compound; symmetry; theory; result
AcAg(SeO4)2; P-1; DFT-r2SCAN; "⟨q_Bader⟩(Ag) 0.80 e; ⟨q_Bader⟩(Ac) 2.45 e; ⟨q_Bader⟩(Se) 2.95 e; ⟨q_Bader⟩(O) -1.14 e"
Ca-Mg-In compound Ca3MgIn; Cmcm; DFT-r2SCAN; "⟨q_Bader⟩(Ca) 1.18 e; ⟨q_Bader⟩(Mg) -1.13 e; ⟨q_Bader⟩(In) -2.43 e"
Zr-Tc-Hg compound Zr3TcHg2; P4/mmm; DFT-r2SCAN; "⟨q_Bader⟩(Zr) 1.36 e; ⟨q_Bader⟩(Tc) -1.57 e; ⟨q_Bader⟩(Hg) -1.26 e"
Ca2FeAlPO3; P4/nmm; DFT-r2SCAN; "⟨q_Bader⟩(Ca) 1.55 e; ⟨q_Bader⟩(Fe) 0.45 e; ⟨q_Bader⟩(Al) 2.57 e; ⟨q_Bader⟩(P) -1.18 e; ⟨q_Bader⟩(O) -1.64 e"